Calculated properties

crystal & space group & measured & theory & result \\
\hline
C2 Nb2 V1 & R-3m & - & DFT (r2SCAN) & ρ_calc 7.21 g/cm³; decomposition energy ΔEd (compound minus competing phases) 89 meV atom⁻¹; cohesive energy Ec 7.11 eV per atom; density of states at the Fermi level 0.38 per eV per atom \\
tristrontium aluminate & R3 & - & DFT (r2SCAN) & ρ_calc 4.05 g/cm³; decomposition energy ΔEd (compound minus competing phases) 23 meV atom⁻¹; cohesive energy Ec 5.88 eV per atom \\
F48 Hf1 Ti7 Zn8 & R-3 & - & r2SCAN0 & ρ_calc 3.79 g/cm³; decomposition energy ΔEd (compound minus competing phases) 2 meV atom⁻¹ \\
C16 Co15 O48 Sn1 & R-3 & - & r2SCAN+U & ρ_calc 4.23 g/cm³; decomposition energy ΔEd (compound minus competing phases) 25 meV atom⁻¹ \\
Na6LiBa2 & C2/m & - & r2SCAN+rVV10 & ρ_calc 1.85 g/cm³; decomposition energy ΔEd (compound minus competing phases) 16 meV atom⁻¹; cohesive energy Ec 1.42 eV per atom; density of states at the Fermi level 0.59 per eV per atom \\
Ir7 Mn1 N16 & P1 & - & DFT (r2SCAN) & ρ_calc 12.36 g/cm³; decomposition energy ΔEd (compound minus competing phases) 313 meV atom⁻¹; cohesive energy Ec 5.13 eV per atom \\
Pt6 Sb1 Sc1 & P4/mmm & - & r2SCAN+rVV10 & ρ_calc 17.36 g/cm³; decomposition energy ΔEd (compound minus competing phases) 46 meV atom⁻¹; cohesive energy Ec 6.13 eV per atom; density of states at the Fermi level 0.39 per eV per atom \\
MAB phase manganese aluminum boride & - & - & DFT (r2SCAN) & ρ_calc 5.47 g/cm³; decomposition energy ΔEd (compound minus competing phases) -13 meV atom⁻¹; cohesive energy Ec 4.87 eV per atom; density of states at the Fermi level 0.35 per eV per atom \\
K1 Nd1 O2 & R-3m & density 5.15 g/cm³ (α-NaFeO2 type, powder, directly measured, not X-ray density) & hybrid DFT (HSE06) & ρ_calc 5.03 g/cm³; decomposition energy ΔEd (compound minus competing phases) -112 meV atom⁻¹ \\
Ca5 O6 Zn1 & P4/mmm & - & DFT (r2SCAN) & ρ_calc 3.81 g/cm³; cohesive energy Ec 5.31 eV per atom \\
In1 K1 S2 & P6₃/mmc & - & DFT (r2SCAN) & ρ_calc 3.77 g/cm³; decomposition energy ΔEd (compound minus competing phases) 39 meV atom⁻¹; cohesive energy Ec 3.42 eV per atom \\
CaReN3 & C2/c & - & DFT (r2SCAN) & ρ_calc 5.76 g/cm³; decomposition energy ΔEd (compound minus competing phases) -49 meV atom⁻¹; cohesive energy Ec 5.50 eV per atom \\
Al8 C7 Zr1 & R-3m & - & DFT (r2SCAN) & ρ_calc 3.48 g/cm³; decomposition energy ΔEd (compound minus competing phases) 11 meV atom⁻¹; cohesive energy Ec 5.80 eV per atom; density of states at the Fermi level 0.06 per eV per atom \\
B2 LiMg & Pm-3m & - & DFT (r2SCAN) & ρ_calc 1.28 g/cm³; decomposition energy ΔEd (compound minus competing phases) -3 meV atom⁻¹; cohesive energy Ec 1.70 eV per atom; density of states at the Fermi level 0.39 per eV per atom \\
Gd4 Te7 & P-4m2 & - & DFT (r2SCAN) & ρ_calc 7.39 g/cm³; decomposition energy ΔEd (compound minus competing phases) 42 meV atom⁻¹; cohesive energy Ec 4.38 eV per atom; density of states at the Fermi level 0.10 per eV per atom \\
Bi7 Cu1 Sb24 Se48 & Cm & - & r2SCAN+rVV10 & ρ_calc 6.05 g/cm³; decomposition energy ΔEd (compound minus competing phases) 34 meV atom⁻¹; cohesive energy Ec 3.02 eV per atom; density of states at the Fermi level 0.17 per eV per atom \\
gallium selenide & P-6m2 & GaSe (hexagonal): density 5.03 g/cm³ (300 K) & r2SCAN+rVV10 & ρ_calc 5.03 g/cm³; decomposition energy ΔEd (compound minus competing phases) -90 meV atom⁻¹; cohesive energy Ec 3.54 eV per atom \\
LaB6 & Pm-3m & density 4.76 g/cm³, cohesive energy 6.249 eV per atom (atomisation enthalpy at 298 K, laser-induced fluorescence) & r2SCAN+rVV10 & ρ_calc 4.74 g/cm³; decomposition energy ΔEd (compound minus competing phases) -179 meV atom⁻¹; cohesive energy Ec 6.64 eV per atom; density of states at the Fermi level 0.11 per eV per atom \\
Nd1 Pd3 Si2 & Imma & - & DFT (r2SCAN) & ρ_calc 8.43 g/cm³; decomposition energy ΔEd (compound minus competing phases) 88 meV atom⁻¹; density of states at the Fermi level 0.45 per eV per atom \\
La2Ni4ZnSb3 & P-4m2 & - & DFT (r2SCAN) & ρ_calc 8.10 g/cm³; decomposition energy ΔEd (compound minus competing phases) 18 meV atom⁻¹; cohesive energy Ec 4.27 eV per atom; density of states at the Fermi level 0.51 per eV per atom \\
Nb1 Sn2 & P6₂22 & Nb1 Sn2 (Fddd): density 8.08 g/cm³ & DFT (r2SCAN) & ρ_calc 8.82 g/cm³; decomposition energy ΔEd (compound minus competing phases) 35 meV atom⁻¹; cohesive energy Ec 4.36 eV per atom; density of states at the Fermi level 0.68 per eV per atom \\
Co1 O8 P2 Sr1 Zn1 & P-1 & - & r2SCAN+U & ρ_calc 4.32 g/cm³; decomposition energy ΔEd (compound minus competing phases) 10 meV atom⁻¹ \\
B2 TiCo & Pm-3m & - & DFT (r2SCAN) & ρ_calc 6.65 g/cm³; decomposition energy ΔEd (compound minus competing phases) -78 meV atom⁻¹; cohesive energy Ec 5.11 eV per atom; density of states at the Fermi level 0.58 per eV per atom \\
Li2Mn3F8 & P-1 & - & r2SCAN+U & ρ_calc 3.62 g/cm³; decomposition energy ΔEd (compound minus competing phases) 22 meV atom⁻¹ \\